Simulation summary

Task: estimate the r2SCAN result for substitutional Be on the In site at the In-core 30° Shockley partial in InP (space group F4̄3m) (Burgers vector 1/6⟨112⟩, line along ⟨110⟩, glide plane (111), core structure: glide set, with its core atoms paired along the line, one defect per 16.7 Å of line).
Answer: dNN(Be) at the dislocation core, q = +1 2.14 Å, net atomic charge of Be at the dislocation core from Löwdin population analysis, charge state +1 1.36 e, lowest-energy site to core center distance (q = +1) 0.9 Å and ΔV/V (Voronoi) of its most favorable site in the clean core (q = +1) 5.0 %